Calculated properties

Task: estimate the r2SCAN meta-GGA result for Zr substituting for Sn in tetragonal Cu2ZnSnS4 in I-42m, no. 121 (on 1 of 4 sublattice sites).
Answer: ΔE_sub -3.05 eV

Task: estimate the r2SCANh result for RbBrF6 in R-3m.
Answer: calculated bandgap energy 5.13 eV

Q: What does rev-vdW-DF2 give for SnWMoS6 in Cm?
A: The me* is 0.99 m0.

Task: estimate the MACE-MPA-0 (machine-learned potential) result for orthorhombic V4MoSn in Amm2, no. 38.
Answer: bulk elastic modulus 162 GPa

Q: What does PBEsol+SOC give for S substituting for C in tetragonal YC2 in I4/mmm, no. 139 (dopant: S, 10%)?
A: The mean density of states in a window of roughly ±0.4 eV centred on EF is 0.233 states/eV per atom.

Q: What does HISS give for Re substituting for Cu in L12-ordered Au3Cu (on 1 of 8 sublattice sites)?
A: The mean density of states in a window of roughly ±0.4 eV centred on EF is 0.321 states/eV per atom.

Q: What does r2SCAN meta-GGA give for B substituting for C (site 6 of 8) in orthorhombic Si3C4 in Imm2, no. 44 (dopant: B, 6.25%)?
A: The a is 2.959 Å, the lattice parameter b is 3.040 Å, the c-axis length is 31.07 Å, the mean dopant–neighbour distance over the 4 closest atoms is 1.891 Å and the volume change per atom is 1.753 %.

Q: What does DFT (PBEsol) give for tetragonal CsNaHgTe2 in I-4m2, no. 119?
A: The second-order elastic constant C13 is 11.84 GPa, the second-order elastic constant C33 is 25.05 GPa, the second-order elastic constant C44 is 9.41 GPa, the Poisson's ratio (Hill) is 0.266, the aggregate compressional wave velocity VP is 2.350 km s⁻¹ and the transverse sound velocity vt of the polycrystalline aggregate is 1.326 km s⁻¹.

Q: What does r2SCAN meta-GGA give for N substituting for O (1-fold site) in a sheet of ZrW2O8 (on 1 of 24 sublattice sites)?
A: The electron affinity χ is 6.96 eV.

Task: estimate the DFT (PBEsol) result for a neutral Pd vacancy (site 1 of 6) in tetragonal Pd15AuIn4 in P4/mmm, no. 123 (40-atom supercell, referenced to the pure elements).
Answer: E_form 1.24 eV

Task: estimate the HSE06 hybrid DFT result for Ni substituting for Ge in ilmenite-type ZnGeO3 (on 1 of 8 sublattice sites).
Answer: ΔE_sub 3.11 eV

Task: estimate the r2SCAN meta-GGA result for hexagonal Cu3In(0001) surface in P6_3/mmc, no. 194 (6.4 Å slab).
Answer: average nearest-neighbor distance 2.610 Å, film thickness (nucleus to nucleus) 4.791 Å and minimum nearest-neighbour distance 2.574 Å

Task: estimate the v2-sregTM result for tetragonal MoRh2Al(110) surface in P4/mmm, no. 123 (4.0 Å slab).
Answer: mean density of states in a window of roughly ±0.2 eV centred on EF 1.104 states/eV per atom

Task: estimate the HSE06 hybrid DFT result for Hg substituting for Cd in NaCdAs in F-43m (25% Hg).
Answer: calculated occupied-unoccupied gap 0.000 eV

Q: What does r2SCAN meta-GGA give for tetragonal Ba2AuGa3Al4 in P-4m2, no. 115?
A: The a is 4.527 Å and the c-axis length is 11.06 Å.

Q: What does PET-OMat-S (machine-learned potential) give for monoclinic Sr4FeCo3N8 in Cm, no. 8?
A: The ΔEf is -0.41 eV atom⁻¹.